As1 Cd1 In1 Mg1 Se2 (space group P63mc, No. 186)
functional: r²SCAN
mean atomic volume: 27.9 Å^3/atom

Ba4 Ga1 Sb9 Sr7 (space group Iba2, No. 45)
functional: r2SCAN+rVV10
mean atomic volume: 36.3 Å^3/atom

B2 Be2 Mg1 (space group P-3m1, No. 164)
functional: r2SCAN+rVV10
mean atomic volume: 10.5 Å^3/atom

Ba2 F1 In1 O3 (space group P4/nmm, No. 129)
functional: HSE06
mean atomic volume: 17.3 Å^3/atom